## orthorhombic Ca3 In1 P3 (Pnma, No. 62)
r²SCAN results
heat capacity per unit mass at constant volume and 298 K: 0.493 J/g·K

## tetragonal Ge2 O7 Sr3 (I4/mmm, No. 139)
r²SCAN results
heat capacity per unit mass at constant volume and 298 K: 0.462 J/g·K